HISS predicts that an N-vacancy center plus extra O in the near-interface region of the Si2N2O/Si(001) structure (0.2 angstroms inside the silicon from interface 1) (remark: one site in one model; not checked against measurements) has a binding energy (positive if bound) relative to a free O atom (charge 0 before and after) of 7.95 eV and a binding energy (positive if bound) relative to a free O atom (Fermi level at the CBM of Si) of 7.62 eV.
HISS predicts that a Ga dangling bond (backed by two As and one O) with added O near the interface of Al2O3 on cation-terminated In0.5Ga0.5As(001) (In0.5Ga0.5As side, 0.4 Å from interface 1, i.e. the upper (001) face of In0.5Ga0.5As with cation termination meeting Al2O3) (remark: one site in one model; the site was built around H, so may be tight; a lower structure may be missing; the passivant also bonds to other atoms; not checked against measurements) has a binding energy (positive if bound) relative to a free O atom (charge +1 before and after) of 4.62 eV, a binding energy (positive if bound) relative to a free O atom (charge 0 before and after) of 4.24 eV, a binding energy (positive if bound) relative to a free O atom (Fermi level at the VBM of In0.5Ga0.5As) of 4.62 eV and a binding energy (positive if bound) relative to a free O atom (Fermi level at mid-gap of In0.5Ga0.5As) of 4.62 eV.
DFT (r2SCAN) predicts that a V_As–O complex near the interface of Al2O3 with As-terminated GaAs(001) (0.7 Å deep in GaAs, interface 1, top As-terminated GaAs(001)/Al2O3 interface) (remark: one site in one model; includes a wider rearrangement of the stack; the defect moves or rebonds away from this site; not checked against measurements) has a binding energy (positive if bound) relative to a free O atom (charge -1 before and after) of 7.83 eV, a binding energy (positive if bound) relative to a free O atom (Fermi level at mid-gap of GaAs) of 7.83 eV and a binding energy (positive if bound) relative to a free O atom (Fermi level at the CBM of GaAs) of 7.83 eV.
hybrid DFT (HSE06) gives the nitrogen-vacancy–oxygen complex near the interface of Al2SiO5-capped GaN(0001) (in the GaN, 1.5 Å away from interface 1 with Al2SiO5, gallium face (0001)) (remark: one site in one model; not checked against measurements) a binding energy (positive if bound) relative to a free O atom (charge 0 before and after) of 6.99 eV, a binding energy (positive if bound) relative to a free O atom (charge -1 before and after) of 6.29 eV and a binding energy (positive if bound) relative to a free O atom (Fermi level at the CBM of GaN) of 7.04 eV.